When AuNiBaP (space group P4/nmm) is calculated with r2SCAN meta-GGA, the average partial charge on barium by Bader partitioning is 1.27 e, the average partial charge on nickel by Bader partitioning is 0.11 e, the average partial charge on gold by Bader partitioning is -0.47 e and the average partial charge on phosphorus by Bader partitioning is -0.90 e.
We ran r2SCAN+rVV10 on LaI3 (space group Cmcm) and found that its average partial charge on lanthanum by Bader partitioning is 1.87 e and its average partial charge on iodine by Bader partitioning is -0.62 e.